Task: estimate the LAK on r2SCAN geometries result for an O atom (bonded to 2 In and 1 Zn; 3.30 Å from the defect) at interstitial H (charge -1; as H on metal; nearest metals In at 1.8 Å, In at 1.9 Å, In at 3.1 Å, In at 3.3 Å and Ga at 3.4 Å) in amorphous In-Ga-Zn oxide (In:Ga:Zn = 3:1:1) (remark: such values missed their lab check; a learned potential made the glass; usually not the lowest form at this charge).
Answer: electric quadrupole coupling constant C_Q of the O-17 nucleus 3.09 MHz

Task: estimate the r2SCAN with semicore states result for an O atom (bonded to 3 In and 1 Zn at 1.91 to 2.64 Å) in amorphous ternary oxide containing indium and zinc in a mole ratio of 2 to 1 (undefected host, quenched structure no. 6) (remark: such values missed their lab check; a learned potential made the glass).
Answer: electric quadrupole coupling constant C_Q of the O-17 nucleus 3.63 MHz

Q: What does r2SCAN with semicore states give for an O atom (bonded to 3 In and 1 Ga at 1.92 to 2.34 Å) in amorphous ternary oxide containing indium and gallium in a mole ratio of 2 to 1 (undefected host, quenched structure no. 4) (remark: such values missed their lab check; a learned potential made the glass)?
A: The electric quadrupole coupling constant C_Q of the O-17 nucleus is 3.33 MHz.

Task: estimate the LAK on r2SCAN geometries result for an O atom (bonded to 1 In and 2 Ga; 3.48 Å from the defect) at interstitial H (charge -1; as a hydroxyl; nearest metals Ga at 2.3 Å, Zn at 2.5 Å, In at 2.6 Å, Ga at 3.1 Å and In at 3.1 Å) in amorphous In-Ga-Zn oxide (In:Ga:Zn = 2:3:1) (remark: such values missed their lab check; a learned potential made the glass; metals trap two of the electrons, and in HSE06 such forms are almost never as stable as charge +1; includes a lasting rearrangement of the glass).
Answer: electric quadrupole coupling constant C_Q of the O-17 nucleus 4.74 MHz

Task: estimate the DFT-r2SCAN result for an O atom (bonded to 4 Zn; 3.08 Å from the defect) at interstitial H (charge -1; as a hydroxyl; nearest metals Zn at 2.3 Å, Zn at 2.4 Å, Zn at 2.5 Å, In at 2.9 Å and Zn at 2.9 Å) in amorphous In-Ga-Zn-O (In:Ga:Zn = 5:1:6) (remark: such values missed their lab check; a learned potential made the glass; it may ionize in a larger cell; metals trap two of the electrons, and in HSE06 such forms are almost never as stable as charge +1; includes a lasting rearrangement of the glass; the sign means little, as η is near 1).
Answer: electric quadrupole coupling constant C_Q of the O-17 nucleus 1.58 MHz and quadrupolar asymmetry parameter ηQ 0.97

Q: What does LAK on r2SCAN geometries give for an O atom (bonded to 1 Ga and 2 Zn; 3.48 Å from the defect) (the lower in coupling of 2 such) at interstitial H (charge -1; as a hydroxyl; nearest metals Zn at 2.3 Å, Ga at 2.4 Å, Ga at 2.5 Å, Ga at 2.7 Å and Ga at 2.8 Å) in amorphous ternary oxide containing gallium and zinc in a mole ratio of 2 to 1 (remark: such values missed their lab check; a learned potential made the glass; metals trap two of the electrons; includes a lasting rearrangement of the glass)?
A: The electric quadrupole coupling constant C_Q of the O-17 nucleus is 3.31 MHz.

Q: What does LAK on r2SCAN geometries give for an O atom (bonded to 2 Ga and 1 Zn; 2.83 Å from the defect) at interstitial H (charge -1; as H on metal; nearest metals Ga at 1.7 Å, Zn at 1.7 Å, Zn at 2.7 Å, Ga at 3.3 Å and Ga at 3.3 Å) in amorphous InGaZnO4 (remark: such values missed their lab check; a learned potential made the glass; usually not the lowest form at this charge; includes a lasting rearrangement of the glass)?
A: The electric quadrupole coupling constant C_Q of the O-17 nucleus is 5.63 MHz.

Task: estimate the DFT-r2SCAN result for an O atom (bonded to 2 Ga and 1 Zn; 3.13 Å from the defect) at interstitial H (charge -1; as H on metal; nearest metals Zn at 1.6 Å, Zn at 1.7 Å, Ga at 2.8 Å, Ga at 3.3 Å and Zn at 3.4 Å) in amorphous Ga-Zn oxide (Ga:Zn = 1:1) (remark: such values missed their lab check; a learned potential made the glass; usually not the lowest form at this charge; includes a lasting rearrangement of the glass).
Answer: electric quadrupole coupling constant C_Q of the O-17 nucleus 5.07 MHz and quadrupolar asymmetry parameter ηQ 0.34

Q: What does LAK on r2SCAN geometries give for an O atom (bonded to 1 In and 3 Zn; 3.39 Å from the defect) at an O vacancy (charge 0; the missing O was bonded to 2 In and 1 Zn; nearest metals Zn at 1.6 Å, In at 1.7 Å, In at 1.8 Å, In at 3.3 Å and Zn at 3.6 Å) in amorphous ternary oxide containing indium and zinc in a mole ratio of 1 to 2 (remark: such values missed their lab check; a learned potential made the glass)?
A: The electric quadrupole coupling constant C_Q of the O-17 nucleus is 2.95 MHz.

Q: What does LAK on r2SCAN geometries give for an O atom (bonded to 1 In and 2 Ga; 3.57 Å from the defect) at interstitial H (charge +1; as a hydroxyl; nearest metals Ga at 2.4 Å, In at 2.7 Å, Ga at 3.0 Å, Zn at 3.1 Å and Ga at 3.4 Å) in amorphous In-Ga-Zn-O (In:Ga:Zn = 1:4:1) (remark: such values missed their lab check; a learned potential made the glass)?
A: The electric quadrupole coupling constant C_Q of the O-17 nucleus is 5.81 MHz.

Task: estimate the DFT-r2SCAN result for an O atom (bonded to 1 Ga and 3 Zn; 3.51 Å from the defect) at an O vacancy holding one H (charge -1; as H on metal; the missing O was bonded to 1 Ga and 2 Zn; nearest metals Zn at 1.3 Å, Zn at 2.0 Å, Ga at 2.7 Å, Ga at 3.2 Å and Ga at 3.4 Å) in amorphous Ga-Zn oxide (Ga:Zn = 1:2) (remark: such values missed their lab check; a learned potential made the glass; metals trap two of the electrons, and in HSE06 such forms are almost never as stable as charge +1).
Answer: electric quadrupole coupling constant C_Q of the O-17 nucleus -2.57 MHz and quadrupolar asymmetry parameter ηQ 0.60

Task: estimate the DFT-r2SCAN result for an O atom (bonded to 1 In and 2 Ga; 1.95 Å from the defect) at interstitial H (charge +1; as a hydroxyl; nearest metals Ga at 2.4 Å, Ga at 2.6 Å, Ga at 2.9 Å, Ga at 2.9 Å and In at 3.1 Å) in amorphous ternary oxide containing indium and gallium in a mole ratio of 1 to 5 (remark: such values missed their lab check; a learned potential made the glass; includes a lasting rearrangement of the glass; the sign means little, as η is near 1).
Answer: electric quadrupole coupling constant C_Q of the O-17 nucleus -4.22 MHz and quadrupolar asymmetry parameter ηQ 0.92